First-principles data

cubic TiF₃ by DFT-PBEsol -> elastic constant C12 26.17 GPa, elastic constant C44 20.28 GPa, largest spin moment on one atom 0.913 μB, Poisson's ratio (Hill average) 0.316, longitudinal speed of sound in a polycrystal 7.733 km/s, transverse speed of sound in a polycrystal 4.015 km/s
MoMnIrGe (F4̄3m) by DFT (r2SCAN) (remark: doubtful) -> elastic constant C12 161.8 GPa, elastic constant C44 112.3 GPa, largest spin moment on one atom 3.266 μB, orbital moment of the most magnetic element 0.049 μB, Poisson's ratio (Hill average) 0.303, longitudinal speed of sound in a polycrystal 5.283 km/s
FeB₂ (P6/mmm), with the lattice vectors of TaB₂ by DFT-PBEsol -> elastic constant C12 105.7 GPa, elastic constant C13 10.12 GPa, elastic constant C33 121.0 GPa, elastic constant C44 9.67 GPa, largest spin moment on one atom 2.712 μB, Poisson's ratio (Hill average) 0.302
NpTe (Fm-3m) by DFT (LDA) -> elastic constant C12 1.28 GPa, elastic constant C44 9.02 GPa, largest spin moment on one atom 3.800 μB, Poisson's ratio (Hill average) 0.313
TiTaFeCo (F4̄3m) by DFT (r2SCAN) -> elastic constant C12 123.2 GPa, elastic constant C44 81.83 GPa, largest spin moment on one atom 1.444 μB, orbital moment of the most magnetic element 0.064 μB, Poisson's ratio (Hill average) 0.299, longitudinal speed of sound in a polycrystal 5.383 km/s
MnIn₂ (P4/mmm) by optPBE-vdW -> elastic constant C12 7.56 GPa, elastic constant C13 29.29 GPa, elastic constant C33 146.6 GPa, elastic constant C44 28.40 GPa, largest spin moment on one atom 2.507 μB, Poisson's ratio (Hill average) 0.242
MgMnIrPt (F4̄3m) by DFT (r2SCAN) (remark: not the ground state) -> elastic constant C12 141.0 GPa, elastic constant C44 112.0 GPa, largest spin moment on one atom 3.963 μB, Poisson's ratio (Hill average) 0.309, longitudinal speed of sound in a polycrystal 4.475 km/s, transverse speed of sound in a polycrystal 2.354 km/s
Co₂CuAl (P4/mmm), with the lattice vectors of Ru₂CuAl by DFT-PBEsol -> elastic constant C12 -11.13 GPa, elastic constant C13 78.33 GPa, elastic constant C33 85.78 GPa, elastic constant C44 102.0 GPa, largest spin moment on one atom 0.791 μB, Poisson's ratio (Hill average) 0.287